Formula & Theory & Remark & Result \\
\hline
cubic Mg3P2 (110) with a rhombohedral Ni3S2 (10-11) overlayer, fit 2 & r2SCAN+rVV10 & this method failed a lab check: work of separation & work of separation 1.00 J/m² \\
film of trigonal Hf2N2S (01-11) on tetragonal Sr4As2O (001) & r2SCAN+rVV10 with HSE06 band edges & - & valence offset (film less substrate) -0.813 eV; conduction offset (film less substrate) -0.811 eV \\
tetragonal Nb3B2 (100) with a cubic Ti3InN (111) overlayer & r2SCAN+rVV10 & - & work of separation 4.24 J/m²; shortest distance across 2.19 Å; contact potential 0.0300 eV \\
trigonal La2O3 (0001) with a cubic ZnS (111)A overlayer & r2SCAN+rVV10 & - & work of separation 1.25 J/m²; shortest distance across 2.03 Å; interface dipole 1.07 eV \\
ZrN (110)/Co (0001) interface & r2SCAN+rVV10 & - & work of separation 3.28 J/m²; work of adhesion (at most twice the metal's surface energy) 3.28 J/m²; contact angle 73.4 degrees; spacing 2.17 Å \\
film of cubic CsH (100) on orthorhombic RbO (001), fit 2 & r2SCAN+rVV10 with HSE06 band edges & - & valence offset (film less substrate) -2.05 eV; conduction offset (film less substrate) -2.32 eV \\
Im-3m Cr(110) on R-3m Sb2Te2Se(0001), fit 2 & r2SCAN+rVV10 & - & shortest distance across 2.59 Å; interface dipole 0.436 eV \\
tetragonal CuInSe2 (101) with a cubic MgSe2 (110) overlayer & r2SCAN+rVV10 & - & work of separation 0.784 J/m²; shortest distance across 2.57 Å; interface dipole -0.502 eV \\